First-principles data

Crystal, Symmetry, System, Theory, Remark, Result
cubic BAs, F-43m, nitrogen at the arsenic position (N(As)), DFT-r2SCAN, -, Bader charge of the N atom (defect charge 0) -2.00 e; Bader charge of the N atom (defect charge -1) -2.19 e
amorphous HfO2 film surface with an areal OH density of 6.7/nm², -, "bis(ethylcyclopentadienyl)ruthenium adsorbed on a full inhibitor layer of (dimethylamino)trimethylsilane (bound by SiMe3(NMe2) + H* → SiC3H9* + C2H7N; 2.5 per nm²), less one molecule per cell,, 1.19 nm² cell", transition-state theory on ωB97M-V//r²SCAN+rVV10, not checked against measurements; one patch of a glass that a learned potential made; with estimated vibrations, Arrhenius activation energy of molecular desorption (250 °C) 1.11 eV; log10 of the rate constant of molecular desorption in s⁻¹ (150 °C) 5.0; log10 of the rate constant of molecular desorption in s⁻¹ (250 °C) 7.5; log10 of the rate constant of molecular desorption in s⁻¹ (350 °C) 9.2
α-cristobalite SiO2(101) with 4.9 single silanols per nm², -, "surface O atom (bonded to 2 Si, and to La of the adsorbate; 1.7 Å below the adsorbate-free surface's top heavy atom) beside the adsorbed product of the step La-O-H* + HfCl4 → La-O-HfCl3* + HCl (earlier: LaCp3 binds at O-H and loses Cp as CpH, then H2O replaces the grafted group's Cp with OH, releasing CpH (twice)), coverage 0.61 per nm²", r²SCAN ΔSCF on r²SCAN+rVV10 geometries, "its lab check passed, but had no case like this; the product may have lower forms", "core-level O 1s binding energy (from the vacuum level of the adsorbate-free surface, calibrated to one measured line) 538.27 eV; core-level O 1s binding-energy shift (relative to the substrate's own line) 0.30 eV; initial-state part of the O 1s shift (relative to the substrate's own line) 0.46 eV; final-state (screening) part of the O 1s shift (relative to the substrate's own line) -0.16 eV"
an O vacancy near the interface of Al2O3 on Si(001), -, "5.4 Å into the amorphous Al2O3 from interface 1, the upper (001) face of Si against Al2O3, at a site bonded to 4 Al", DFT-r2SCAN, one site in one model; one charge is only metastable; the same calculation in HSE06 missed its lab check, transition level above valence band of Si (+1/0) 1.01 eV
clean (0001) face of β-Si3N4, -, "reaction Hf(NMe2)3* → Hf(NMe2)2* + NMe2* (further dissociation; following Hf(NMe2)4 → Hf(NMe2)3* + NMe2*; the grafted Hf is bonded to one N of the surface), 1.50 nm² cell", r²SCAN+rVV10, other bonds change too, zero-point correction to the activation barrier (from the start of the path) -0.02 eV
the aqueous cleavage of the Si-O bond of Si(OH)2F-OSi(OH)3 (a cluster model of SiO2) by two HF, -, "3 further explicit waters, etchant at 1 mol/L, its parts already together, associative path", ωB97M-V/SMD//B3LYP-D4, this method missed its lab check; the change with temperature is unreliable, "Gibbs energy barrier at 80 °C (largest rise from the reactants or any minimum reached first) 55.3 kJ/mol; log10 of the Eyring rate per bond in s⁻¹ (80 °C, 1 mol/L of preassociated etchant) 4.7"
H interstitial at the SiO2/Si0.75Ge0.25(110) interface (Si0.75Ge0.25 strained to Si), -, "0.6 Å into the Si0.75Ge0.25 from interface 2, bonded to 2 Si at charge +1, bonded to 1 Si at charge -1", TASK, one site in one model; a metastable level in HSE06; the same calculation in HSE06 missed its lab check, transition level above valence band of Si0.75Ge0.25 (+1/0) 0.35 eV; transition level above valence band of Si0.75Ge0.25 (0/-1) 0.04 eV
the gas-phase oxidative addition CuCl + HCl → CuHCl2, -, -, transition-state theory with Eckart tunneling on r²SCAN-D4//ωB97X-D3(BJ), "the same calculation in ωB97M-V missed its lab check on rates; needs a change of spin, so may be far slower; may be far slower at low pressure; a path in another spin may be far faster", "log10 of the rate constant in cm³ molecule⁻¹ s⁻¹ (100 °C, triplet path, high-pressure limit) -35.2; log10 of the rate constant in cm³ molecule⁻¹ s⁻¹ (200 °C, triplet path, high-pressure limit) -30.1; log10 of the rate constant in cm³ molecule⁻¹ s⁻¹ (300 °C, triplet path, high-pressure limit) -26.7; log10 of the rate constant in cm³ molecule⁻¹ s⁻¹ (400 °C, triplet path, high-pressure limit) -24.4"
clean Ru(0001) surface, -, "reaction RuO4 → RuO3* + O* at a full inhibitor layer of ethanethiol (bound by EtSH → C2H5S* + ½ H2; 6.3 per nm²), less one molecule per cell,, 1.57 nm² cell", rev-vdW-DF2//r²SCAN+rVV10, "not checked against measurements; the inhibitors move aside, over an unknown barrier", reaction energy (from the separated reactants to the adsorbed products) -3.46 eV
beta-Ga2O3, -, "interstitial carbon atom (C(i)), net spin 1 μB at charge -1 and 0 μB at charge -2", DFT-r2SCAN, the host also self-traps holes; such energies were too low in their lab check, vertical emission energy if radiative (hole capture at charge -2) 1.88 eV
amorphous Al2O3 between TiN(001) electrodes with 5.2 more O per nm², -, Ti atom (bonded to 1 H at 1.98 Å and 5 N at 2.02 to 2.17 Å; bonded to the added H; in the electrode's outer plane) at H on O's site (1.8 Å into the amorphous Al2O3 from the electrode's outer plane) in a stack, PBEsol ΔSCF on r²SCAN geometries, "atoms' shifts narrowly missed their lab check; one small model of the interface; the stack has a lower, rebuilt form", "core-level Ti 2p3/2 binding energy (from the Fermi level, calibrated to one measured line) 455.77 eV; core-level Ti 2p binding-energy shift (relative to the mean line inside the electrode without the defect) 0.29 eV; initial-state part of the Ti 2p shift (relative to the mean line inside the electrode without the defect) 0.28 eV; final-state (screening) part of the Ti 2p shift (relative to the mean line inside the electrode without the defect) 0.01 eV"
La-doped tetragonal (P42/nmc) Hf0.5Zr0.5O2 with La on 12.5% of cation sites and compensating vacancies on 3.12% of O sites, -, "stress-free, one quasi-random Hf14Zr14La4O62 cell", DFT (LDA), "not checked against measurements; the tetragonal cell is distorted, and is tetragonal only on average", calculated band gap (counting any defect levels) 3.86 eV
"4H-SiC(0001), with one OH on each top Si atom", -, "ordered monolayer of the aminosilane C22H49NSi (O-H* + R-SiMe2(NMe2) → O-SiMe2R* + HNMe2, R = octadecyl), 2.44 molecules per nm², 1 per cell", optB88-vdW on rev-vdW-DF2 geometries, not checked against measurements; on the hexagonally stacked one of this polytype's two terraces, "reaction energy per molecule (from the uncoated surface and the gas, negative if favourable) -2.11 eV"
"Ta-substituted 2H-WSe2 (P63/mmc, 12.5% of the W sublattice, 2.0×10²¹ dopants/cm³)", -, "bulk layered crystal, periodic array of neutral dopants, at the undoped r2SCAN+rVV10 lattice, no spin-orbit coupling", LAK on r²SCAN+rVV10 geometries, not checked against measurements, shift of the valence band edge on doping (aligned at the host's cores) 0.204 eV; spectral weight kept by the valence band edge 93 %; share of the valence band edge on Ta 10 %; spin splitting of the valence band edge (minority minus majority) 0.048 eV; shift of the conduction band edge on doping (aligned at the host's cores) 0.101 eV; spectral weight kept by the conduction band edge 94 %
"Y,Gd-codoped polar orthorhombic (Pca2_1) HfO2 with Y on 3.12% and Gd on 3.12% of the cation sites and compensating vacancies on 1.56% of the O sites", -, "stress-free, one quasi-random Hf30YGdO63 cell", r²SCAN+rVV10, -, effective coordination number of O 3.4; mean bond length of O 2.133 Å
W-on-Nb substitutional defect at the 180° ferroelectric domain wall parallel to (11-20) in R3c LiNbO3, -, "the Y wall, charge +1, defect at (0, 0, 0) of the non-polar parent's rhombohedral cell, one defect per 82 Å² of wall", r²SCAN+rVV10, "not checked against measurements; uncorrected for its images' field, which can attract the wall", binding energy to the wall (positive if they attract) 0.000 eV; size of its energy difference between the two domains 0.000 eV